DFT results

* Ga2Al5P4As3 (space group R3m): HSE06 lattice constant a 3.929 Å, unit-cell parameter c 67.37 Å, density 3.446 g/cm³, average nearest-neighbor distance ⟨dNN⟩ 2.390 Å, shortest As–neighbor distance in the first coordination shell 2.425 Å, d_max from As to its first coordination shell 2.456 Å